First-principles data

We ran transition-state theory on PBEsol with r2SCAN+rVV10's prefactor on a single Mo adatom on Cu(110) with both in-plane lattice constants reduced by 1.5% (remark: not checked against measurements; the adatom is metastable, as it's lower once it enters or rearranges the surface; functionals disagree on its spin) and found that its hopping rate per path in the second easiest direction at 25 °C is 3.3e-16 s⁻¹, its hopping rate per path in the second easiest direction at 100 °C is 1.4e-10 s⁻¹, its hopping rate per path in the second easiest direction at 250 °C is 0.00039 s⁻¹ and its hopping rate per path in the second easiest direction at 400 °C is 1.4 s⁻¹.